crystal  space group  functional  remark  energy relative to the composition-weighted average of NbB₂ and NbC₂ in their P63/mmc forms [meV per atom]
NbBC  #187  MS2  doubtful: it includes the strain energy of another functional's geometry  -269.2